Simulation summary

## CsK2RbI2Br2 [I-4m2, tetragonal]
vdW-DF results
E_mix (ref. CsRb3I2Br2 and CsK3I2Br2, both I4/mmm): -2.340 meV/atom

## Pb2ZrSnO6 [P4mm, tetragonal]
LDA results
calculated electronic band gap: 2.30 eV

## In2GaAsSb2 [Pmn21, orthorhombic], V_In[0] defect (next to 3 As and 1 Sb), 24-site supercell, all Δμ = 0 relative to the elemental phases
LDA results
remark: doubtful: it includes the strain energy of another functional's geometry
E_f: 3.10 eV

## shcherbinaite (V2O5), Vac_V[0] defect, 28-atom simulation cell
GGA-PBEsol results
calculated maximum bandgap in the neighbourhood of the Fermi energy: 0.428 eV
calculated occupied-unoccupied gap: 0.292 eV
measured: undoped V2O5 (Pmmn): band gap = 2.2 eV (indirect)